Br3 Fe1 K1 (Pnma, #62), at a temperature of 300 K by r²SCAN+U+rVV10 → phononic part of the thermal conductivity 0.95 W/m·K, phonon thermal conductivity of the isotopically pure crystal 0.95 W/m·K, lattice thermal conductivity at a grain size of 100 nm 0.83 W/m·K, lattice thermal diffusivity α_L 0.64 mm²/s, constant-volume volumetric heat capacity ρc_v 1.48 MJ/(m³ K), anharmonic linewidth/frequency (heat-capacity-weighted, %) 4.0
HfTiO4 (P2/c), electrons by r²SCAN + spin-orbit coupling → S (900 K, doping 1e+18 cm⁻³) -841 uV/K, S (900 K, doping 1e+19 cm⁻³) -643 uV/K, S (900 K, doping 1e+20 cm⁻³) -445 uV/K, S (900 K, doping 1e+21 cm⁻³) -248 uV/K